Task: estimate the r²SCAN+rVV10 result for ordered KTe0.5Se1.5 (No. 14).
Answer: elastic tensor component C44 3.0 GPa, elastic tensor component C55 7.6 GPa, elastic tensor component C66 3.4 GPa, elastic tensor component C15 4.3 GPa, elastic tensor component C25 -0.4 GPa and elastic tensor component C35 -5.4 GPa

Task: estimate the r²SCAN+U+rVV10 result for MnMo2F12 (No. 2).
Answer: elastic tensor component C44 16.5 GPa, elastic tensor component C55 18.8 GPa, elastic tensor component C66 10.7 GPa, elastic tensor component C14 -4.3 GPa, elastic tensor component C15 -4.3 GPa and elastic tensor component C16 1.5 GPa

Q: What does r²SCAN+rVV10 give for C14H28CuN2O12S2 (P-1)?
A: The elastic tensor component C44 is 11.2 GPa, the elastic tensor component C55 is 4.4 GPa, the elastic tensor component C66 is 9.5 GPa, the elastic tensor component C14 is 5.4 GPa, the elastic tensor component C15 is -0.7 GPa and the elastic tensor component C16 is -1.0 GPa.

Task: estimate the r2SCAN meta-GGA result for La2RuCu3 (No. 8).
Answer: elastic tensor component C46 -2.2 GPa

Task: estimate the r²SCAN+rVV10 result for NH4BAsO4F (No. 9).
Answer: elastic tensor component C46 -1.0 GPa

Task: estimate the r²SCAN+rVV10 result for C2H2AgClN2S2 (No. 19).
Answer: elastic tensor component C11 22.0 GPa, elastic tensor component C12 7.0 GPa, elastic tensor component C13 18.8 GPa, elastic tensor component C22 72.4 GPa, elastic tensor component C23 15.4 GPa and elastic tensor component C33 33.6 GPa

Q: What does r2SCAN meta-GGA give for Mg6NiPd5 (No. 65)?
A: The elastic tensor component C11 is 156 GPa, the elastic tensor component C12 is 57.0 GPa, the elastic tensor component C13 is 97.1 GPa, the elastic tensor component C22 is 156 GPa, the elastic tensor component C23 is 96.5 GPa and the elastic tensor component C33 is 115 GPa.

Task: estimate the r2SCAN meta-GGA result for OsSbS (P21/c).
Answer: elastic tensor component C11 301 GPa, elastic tensor component C12 83.0 GPa, elastic tensor component C13 82.6 GPa, elastic tensor component C22 355 GPa, elastic tensor component C23 68.3 GPa and elastic tensor component C33 314 GPa

Q: What does r2SCAN meta-GGA give for LaY2In2 (No. 127)?
A: The elastic tensor component C11 is 94.5 GPa, the elastic tensor component C12 is 35.3 GPa, the elastic tensor component C13 is 35.0 GPa, the elastic tensor component C33 is 74.2 GPa, the elastic tensor component C44 is 33.2 GPa and the elastic tensor component C66 is 24.5 GPa.

Q: What does r2SCAN meta-GGA give for La4Pt2O (No. 139)?
A: The elastic tensor component C11 is 111 GPa, the elastic tensor component C12 is 58.3 GPa, the elastic tensor component C13 is 63.3 GPa, the elastic tensor component C33 is 144 GPa, the elastic tensor component C44 is 0.5 GPa and the elastic tensor component C66 is 31.8 GPa.

Task: estimate the r²SCAN+rVV10 result for Ba2BiMnS5 (Cmc21).
Answer: elastic tensor component C44 10.9 GPa, elastic tensor component C55 37.2 GPa and elastic tensor component C66 26.7 GPa

Task: estimate the r2SCAN meta-GGA result for YCoS3 (No. 62).
Answer: elastic tensor component C44 65.1 GPa, elastic tensor component C55 56.5 GPa and elastic tensor component C66 84.2 GPa

Q: What does r2SCAN meta-GGA give for La4In3Sn (No. 25)?
A: The elastic tensor component C44 is 20.6 GPa, the elastic tensor component C55 is 20.0 GPa and the elastic tensor component C66 is 52.5 GPa.

Q: What does r2SCAN meta-GGA give for Hf2ON2 (No. 1)?
A: The elastic tensor component C45 is 8.8 GPa, the elastic tensor component C46 is 0.7 GPa and the elastic tensor component C56 is -0.5 GPa.

Task: estimate the r²SCAN+rVV10 result for Y7CoI12 (No. 148).
Answer: elastic tensor component C11 45.0 GPa, elastic tensor component C12 13.2 GPa, elastic tensor component C13 10.8 GPa, elastic tensor component C33 37.2 GPa, elastic tensor component C44 13.6 GPa and elastic tensor component C14 2.6 GPa

Task: estimate the r²SCAN+rVV10 result for Cs2RbSb2Br9 (No. 164).
Answer: elastic tensor component C11 25.5 GPa, elastic tensor component C12 10.5 GPa, elastic tensor component C13 10.0 GPa, elastic tensor component C33 30.5 GPa, elastic tensor component C44 8.6 GPa and elastic tensor component C14 0.4 GPa

Q: What does r2SCAN meta-GGA give for ZrPdIn (No. 194)?
A: The elastic tensor component C11 is 226 GPa, the elastic tensor component C12 is 105 GPa, the elastic tensor component C13 is 78.9 GPa, the elastic tensor component C33 is 176 GPa and the elastic tensor component C44 is 29.4 GPa.

Q: What does r2SCAN meta-GGA give for Sr4Zr3TiO12 (P-1)?
A: The elastic tensor component C11 is 281 GPa, the elastic tensor component C12 is 112 GPa, the elastic tensor component C13 is 107 GPa, the elastic tensor component C22 is 270 GPa, the elastic tensor component C23 is 101 GPa and the elastic tensor component C33 is 295 GPa.

Task: estimate the r2SCAN meta-GGA result for Zr2Fe2Ge2C (No. 12).
Answer: elastic tensor component C44 135 GPa, elastic tensor component C55 79.9 GPa, elastic tensor component C66 94.1 GPa, elastic tensor component C15 11.0 GPa, elastic tensor component C25 1.7 GPa and elastic tensor component C35 -11.9 GPa

Q: What does r2SCAN meta-GGA give for Sc2PdPt (No. 123)?
A: The elastic tensor component C11 is 198 GPa, the elastic tensor component C12 is 97.2 GPa, the elastic tensor component C13 is 113 GPa, the elastic tensor component C33 is 186 GPa, the elastic tensor component C44 is 50.3 GPa and the elastic tensor component C66 is 34.1 GPa.

Task: estimate the r²SCAN+rVV10 result for V4S9Br4 (P4/nmm).
Answer: elastic tensor component C11 32.3 GPa, elastic tensor component C12 11.3 GPa, elastic tensor component C13 10.4 GPa, elastic tensor component C33 25.8 GPa, elastic tensor component C44 3.9 GPa and elastic tensor component C66 29.3 GPa

Q: What does r2SCAN meta-GGA give for MgCo4Al8 (I4/mmm)?
A: The elastic tensor component C11 is 270 GPa, the elastic tensor component C12 is 75.2 GPa, the elastic tensor component C13 is 63.5 GPa, the elastic tensor component C33 is 255 GPa, the elastic tensor component C44 is 64.4 GPa and the elastic tensor component C66 is 77.6 GPa.

Task: estimate the r²SCAN+rVV10 result for C8H22MnSi2 (No. 2).
Answer: elastic tensor component C24 -0.7 GPa, elastic tensor component C25 -1.0 GPa, elastic tensor component C26 -0.1 GPa, elastic tensor component C34 -1.6 GPa, elastic tensor component C35 0.7 GPa and elastic tensor component C36 -0.3 GPa

Q: What does r2SCAN meta-GGA give for LaLuO3 (R-3)?
A: The elastic tensor component C15 is 11.7 GPa.